Simulation summary

N substituting for O near the a-HfO₂/a-InGaZn₄O₇ interface, layer: amorphous HfO₂, distance from interface 2: 2.8 Å, bonded atoms: 3 Hf + 1 Zn
functional: HSE06
remark: one site in one model; shallow levels aren't counted; includes a wider rearrangement of the stack; a more oxidized form may be more stable
stable charge state at the VBM of amorphous InGaZn₄O₇: 5 e
equilibrium defect charge in the n-type limit, EF = EC of amorphous InGaZn₄O₇: -1 e

silver diffusion along the Σ11 (113)[11̄0] symmetric tilt grain boundary in face-centered cubic iridium
functional: r²SCAN
remark: this method missed its lab check
total activation energy for diffusion along [11̄0]: 2.77 eV
total activation energy for diffusion along [332̄]: 3.76 eV
activation energy in the easiest direction minus the bulk value: -1.27 eV
activation energy in the easiest direction minus the bulk value, plus the segregation energy: -1.71 eV

diamond (C), magnesium–vacancy defect pair (Mg_C–Vac_C), net magnetization 3 μB (q = -1), 2 μB (q = -2)
functional: DD-r²SCAN
remark: the spin is unsure; such values missed their lab check
structural relaxation energy of the q = -1 state from the atomic positions of the q = -2 state: 0.12 eV
Huang–Rhys S of the final charge state -1 after a vertical transition at the geometry of charge state -2: 1.6
effective phonon frequency ħΩ for charge state -1 in the -1/-2 configuration coordinate diagram: 77 meV
structural relaxation energy of the q = -2 state from the atomic positions of the q = -1 state: 0.12 eV
Huang–Rhys S of the final charge state -2 after a vertical transition at the geometry of charge state -1: 1.6
effective phonon frequency ħΩ for charge state -2 in the -1/-2 configuration coordinate diagram: 77 meV

gaseous GaMe2(CF3), name: dimethyl(trifluoromethyl)gallium
functional: binary-encounter-Bethe (BEB) theory on G0W0 levels//ωB97X-D3(BJ)
remark: not checked against measurements
electron-impact TICS at 12 eV: 0.229 Å²
electron-impact TICS at 15 eV: 0.928 Å²
electron-impact TICS at 20 eV: 3.58 Å²
electron-impact TICS at 30 eV: 8.05 Å²
electron-impact TICS at 50 eV: 12.4 Å²
electron-impact TICS at 70 eV: 13.8 Å²

the gas-phase dissociative ionization e⁻ + ScCl2(NHtBu) → ScCl(NHtBu) + Cl⁺ + 2 e⁻
functional: PBE0-D3(BJ)//ωB97X-D3(BJ)
remark: not checked against measurements
thermochemical threshold Eth(0 K): 18.26 eV

zeta-Nb₂O₅, substitutional vanadium impurity at the niobium site
functional: DD-RSH-CAM
remark: this charge state isn't settled
shortest V–O separation, defect charge -4: 1.94 Å
displacement of V from the lattice site in charge state -4: 0.18 Å

thermal ALD of Co on Co(0001) from Co(tmeda)Cl2, then HCHO, doses: 10 Pa for 2 s then 100 Pa for 10 s, with 5 s purges, tmeda: tetramethylethylenediamine
functional: a mean-field microkinetic model on rev-vdW-DF2 (worse than guessing on published processes)
remark: this model missed its lab check; may miss an oxide, with no Hubbard U; the model has no sink for the precursor's carbon, so any that stays limits growth; saturation is unsure, as dense layers rebuild the surface; self-limited growth, with solid C favoured
net Co deposition per ALD cycle at 400 °C: 0.36 atoms/nm²

bixbyite In₂O₃ in Ia3̄, substitutional beryllium impurity at the indium site, charge +1, spin 1, on the In site with 6 O at a mean 2.19 Å, about C1 symmetry, nucleus: In with 6 O at 2.14 to 2.32 Å, 2.14 Å from the atom with the most spin
functional: r²SCAN on HSE06 geometries
remark: a lower, rearranged state exists; the isotropic part lacks core polarization
isotropic part of the ¹¹⁵In hyperfine interaction: -64.3 MHz
¹¹⁵In dipolar hyperfine coupling T (A∥ = A_iso + 2T): -1.46 MHz

C on O's site with added H near the interface of amorphous Al2O3 on bixbyite In2O3(001), 6.2 Å into the bixbyite In2O3 from interface 1
functional: HISS
remark: one site in one model; the defect moves or rebonds away from this site; an unsure charge correction; the passivant doesn't stay bonded at the defect; includes a wider rearrangement of the stack; its depth differs with its charge; not checked against measurements
hydrogen binding energy (positive when bound, relative to the free atom) for a charge-conserving reaction at q = +5: 3.27 eV

bare (111)-oriented platinum surface, surface Pt atom (bonded to 9 Pt, and to F of the adsorbate; level with the adsorbate-free surface's top heavy atom; one of 2 alike) beside reacted ClF3 (split into ClF (on Pt) and 2 × F (on Pt)), adsorbed at a surface density of 0.94 × 10¹⁴ per cm²
functional: r²SCAN ΔSCF on r²SCAN+rVV10 geometries
remark: its lab check passed, but had no case like this; other products may be lower
EB(Pt 4f7/2) (EF = 0, calibrated to one experimental line): 71.27 eV
ΔBE(Pt 4f7/2) vs. the substrate peak: 0.21 eV
Pt 4f7/2 XPS shift due to initial-state effects, measured from the substrate's own peak: 0.20 eV
final-state contribution to the Pt 4f7/2 core-level shift relative to the substrate peak: 0.01 eV

solid Ni(C9H21Si2)2 (C9H21Si2 has SMILES C[Si](C)(C)C=C[CH-][Si](C)(C)C), crystalline molecular solid, P21/c, 4 formula units per primitive unit cell, crystallographic disorder removed in the model
functional: r²SCAN+rVV10//rev-vdW-DF2
remark: the same calculation in rev-vdW-DF2 missed its lab check on differences between like compounds
electronic sublimation energy (no vibrational corrections): 125.0 kJ mol⁻¹
subl. enthalpy (298 K, ΔE_static − 2RT approximation): 120.1 kJ mol⁻¹

NbAl3 in I4/mmm, Os on Al's site, the lowest of the inequivalent sites, rich limits set by the pure elements or spontaneous vacancies, ignoring other compounds
functional: optB86b-vdW on r²SCAN geometries
remark: not checked against measurements
Os impurity formation energy in the Nb-rich limit, referenced to bulk Os: 1.01 eV
Os impurity formation energy in the Al-rich limit, referenced to bulk Os: 1.57 eV

hydroxylated alpha-phase Al₂O₃ (0001) with 15.3 × 10¹⁴ bridging OH groups per cm², Br atom (in AlBr2; bonded to Al; accepting an H bond from O; one of 2 alike) of the adsorbed product of the step O-H* + AlBr3 → O-AlBr2* + HBr, adsorbed at a surface density of 0.73 × 10¹⁴ per cm²
functional: HSE06 ΔSCF on r²SCAN+rVV10 geometries
remark: not checked against measurements; the product may have lower forms
Br 3d5/2 binding energy minus that of Br bonded to Al in gaseous AlBr₃: -3.93 eV

solid Y(hfac)3(C4H6N2)2 (C4H6N2 has SMILES Cn1ccnc1), ordered model of a disordered molecular solid, space group C2/c, 2 formula units in the primitive cell, assumed isostructural with the dysprosium analog
functional: rev-vdW-DF2
remark: this method missed its lab check on differences between like compounds; this functional's sublimation energies depend on the pseudopotentials
electronic sublimation energy (no vibrational corrections): 165.5 kJ mol⁻¹
molar enthalpy of sublimation at T = 298 K: 158.2 kJ mol⁻¹
rigid-molecule static sublimation energy (in-crystal molecular geometry): 180.9 kJ mol⁻¹
ΔE_intra (crystal conformation → relaxed gas-phase conformation): -15.4 kJ mol⁻¹

wurtzite GaN in P63mc, Mn on Ga's site next to Si on Ga's site, charge 0, Cs symmetry, local vibrational mode: the 7th highest of 8, in a phonon gap
functional: r²SCAN
remark: its lab check passed, but had no case like this
harmonic wavenumber: 399 cm-1
harmonic frequency with the defect's ²⁸Si replaced by ³⁰Si: 393 cm-1

HCHO* → HCO* + H* on Ru(0001) precovered with 5.9 C₂H₅/nm², simulation cell of 1.02 nm² in the surface plane
functional: rev-vdW-DF2
remark: not checked against measurements; the layer rearranges into a higher form than its reference, and a lower one may exist; an adsorbed state may be short-lived
energy change of the surface reaction, each species adsorbed on its own: -0.39 eV

bare WC(0001), ending in W, ordered monolayer of the thiol C12H26S (R-SH → RS* + ½ H2, R = dodecyl), 2-molecule cell, 3.9 molecules/nm²
functional: optB88-vdW on rev-vdW-DF2 geometries
remark: not checked against measurements
ΔE_rxn per molecule (vs uncoated surface + gas, negative if favourable): -3.79 eV

gaseous SnMe3(OSiH3), name: trimethyl(siloxo)tin
functional: G0W0@ωB97X-D3(BJ)//ωB97X-D3(BJ)
ionisation energy of occupied level 1, counted from the highest, degenerate levels grouped: 10.2 eV

Si₂H₆(ad) → 2 SiH₃(ad) on Si-terminated NiSi₂(111), precovered with 9.5 Cl per nm², simulation cell of 1.15 nm² in the surface plane
functional: rev-vdW-DF2
remark: not checked against measurements; the surface itself rearranges; the layer rearranges into a higher form than its reference, and a lower one may exist
energy change of the surface reaction, each species adsorbed on its own: 0.97 eV

H₃O⁺-assisted Si–O bond scission by aqueous H₃PO₄ in the Si(OH)₃–OB(OH)₂ cluster model of borosilicate glass, 3 more waters included explicitly, 1 mol dm⁻³ etchant with its components already associated, proceeds associatively
functional: PBE0-D3(BJ)/SMD//B3LYP-D4
remark: this method missed its lab check
product-complex free energy at 25 °C, referenced to the free reactants: 15.8 kJ mol⁻¹

bare Si0.5Ge0.5(100), with buckled dimers (p(2×2)), N atom (bonded to 2 C and Hf, and to Si of the surface; one of 2 alike) of intact adsorbed Hf(NMe2)4, coverage 0.82 per nm²
functional: r²SCAN ΔSCF on r²SCAN+rVV10 geometries
remark: not checked against measurements; one random arrangement of the alloy; a bond of the surface opens
N 1s core-level shift with respect to N bound to 2 C and Hf in gas-phase Hf(NMe2)4: 1.30 eV
initial-state contribution to the N 1s core-level shift relative to N bonded to 2 C and Hf in gas-phase Hf(NMe2)4: 3.00 eV
screening component of ΔEB(N 1s) vs. N bound to 2 C and Hf in TDMAH vapor: -1.70 eV

overall reaction HfI₄(g) + 4 SiH₂Cl₂(g) = HfSi₂(s) + 2 SiI₂(g) + 8 HCl(g)
functional: RPBE//rev-vdW-DF2
remark: this method missed its lab check, putting depositions too far uphill
electronic energy of reaction: 9.01 eV
thermodynamic driving force as ΔG of reaction at 200 °C, each gas at 1 bar: 5.70 eV
thermodynamic driving force as ΔG of reaction at 300 °C, each gas at 1 bar: 5.06 eV
thermodynamic driving force as ΔG of reaction at 400 °C, each gas at 1 bar: 4.41 eV

RhSi in Pnma, Pd on Rh's site, rich limits set by the pure elements or spontaneous vacancies, ignoring other compounds
functional: optB86b-vdW on r²SCAN geometries
remark: not checked against measurements
Pd impurity formation energy in the Rh-rich limit, referenced to bulk Pd: 0.43 eV
Pd impurity formation energy in the Si-rich limit, referenced to bulk Pd: -1.14 eV

gas-phase dissociation Sc(OEt)3 → Sc(OEt)2 + OEt
functional: PBE0-D3(BJ)//ωB97X-D3(BJ)
remark: not checked against measurements; a structure keeps a stray imaginary mode
BDE at 0 K: 4.63 eV